First-principles data

DFT-r2SCAN predicts that La4OS4Cl2 (Cmc21) has an electron effective mass along the c axis of 1.4 m_0, an electron effective mass along [100] of 4.3 m_0 and an electron m* (∥ b) of 6.0 m_0. DFT-r2SCAN gives NaCuC2 (P4/mmm, #123) an electron effective mass in the ab plane of 0.50 m_0 and an electron effective mass along the c axis of 0.22 m_0. r2SCAN+rVV10 gives Tl2DyBiS4 (P2/m) an electron effective mass at 2° from [101] of 0.18 m_0, an electron m* (∥ b) of 0.21 m_0 and an electron effective mass at 8° from [10−1] of 0.80 m_0. DFT-r2SCAN gives Sr5Mn2N6 (C2/c, #15) an electron effective mass at 6° from c* of 0.60 m_0, an electron effective mass at 6° from the a axis of 0.71 m_0 and an electron m* (∥ b) of 2.0 m_0. DFT-r2SCAN predicts that Cu4W3MoO16 (P1, #1) has an effective mass of conduction electrons along a direction inclined 7° to the reciprocal lattice vector a* of 4.5 m_0 and a me* at 8° from b of 16 m_0. DFT-r2SCAN gives RbLu2CuSeS3 (Cmcm, #63) an electron effective mass along [100] of 0.29 m_0, an electron m* (∥ b) of 1.2 m_0 and an electron effective mass along the c axis of 3.1 m_0. r2SCAN+rVV10 gives SnS2 (R-3m) an electron effective mass in the ab plane of 0.37 m_0 and an electron effective mass along the c axis of 2.1 m_0. r2SCAN+rVV10 gives NaSbTeS (R3m) an electron effective mass in the ab plane of 0.15 m_0 and an electron effective mass along the c axis of 1.5 m_0. DFT-r2SCAN predicts that Ba3Lu2IrO9 (P-3m1) has an electron effective mass in the ab plane of 1.6 m_0. DFT-r2SCAN gives CdNiIO6 (P-31c, #163) an electron effective mass in the ab plane of 6.4 m_0 and an electron effective mass along the c axis of 13 m_0. r2SCAN+U gives Fe4O3F5 (Cmcm) an electron effective mass along the c axis of 8.5 m_0 and an electron effective mass along [100] of 43 m_0. r2SCAN+U predicts that TaVO4 (I41md) has an electron effective mass in the ab plane of 3.0 m_0 and an electron effective mass along the c axis of 10 m_0. r2SCAN+rVV10 gives C9H9FN2O (P-1, #2) a me* (4° from [001]) of 2.4 m_0, an electron effective mass m* along a direction tilted 12° from the reciprocal axis b* of 5.9 m_0 and an effective mass of conduction electrons along a direction inclined 2° to the reciprocal lattice vector a* of 23 m_0. r2SCAN+U+rVV10 gives Mn2VBr6 (C2/m, #12) an electron m* (∥ b) of 0.66 m_0. r2SCAN+U+rVV10 gives NiNCl2 (C2/m) an electron m* (∥ b) of 3.0 m_0 and an electron effective mass along the c axis of 3.3 m_0. r2SCAN+rVV10 gives Th2H2SeS2 (R-3m, #166) an electron effective mass in the ab plane of 0.73 m_0 and an electron effective mass along the c axis of 1.8 m_0.